Simulation summary

compound  space group  system  theory  result
Au1 Ir2 La3 Mg3  P31m, #157  neutral Mg-on-Ir antisite defect (Mg_Ir), 27-site supercell, all Δμ = 0 relative to the elemental phases  PET-MAD-S 1.6 (machine-learned potential)  ΔEf 1.88 eV
B4 Co4 La1  P4₂/n, #86  -  mBEEF  average DOS within approximately ±0.4 eV of the Fermi level 0.498 states/eV per atom
Sn2Pt2SSe7  Cm  -  rVV10  lowest optical phonon frequency at Γ (imaginary shown as negative) 62.33 cm⁻¹
(100)-oriented Cu2 Ni5 Ti1 surface  I4/mmm, #139  thickness t = 7.2 Å  MACE-MPA-0 (machine-learned potential)  surface energy σ 2.11 J/m²